First-principles data

With LAK on r2SCAN+rVV10 geometries, we obtain for 2H-WSe2 (P63/mmc) with Re on 4.17% of the W sites (6.7×10²⁰ cm⁻³) (bulk layered crystal, periodic array of neutral dopants, at the undoped r2SCAN+rVV10 lattice, site symmetry mm2, no spin-orbit coupling) (remark: not checked against measurements; another form is close in energy, and other methods may prefer it) a theoretical mean energy of the majority-spin Re d level in the gap (above the valence band edge) of 0.75 eV, a theoretical bottom of the majority-spin Re d level in the gap (above the valence band edge) of 0.55 eV, a theoretical top of the majority-spin Re d level in the gap (above the valence band edge) of 0.840 eV, a filling of the majority-spin Re d level in the gap of 100 % and a share on Re of the majority-spin Re d level in the gap of 31 %.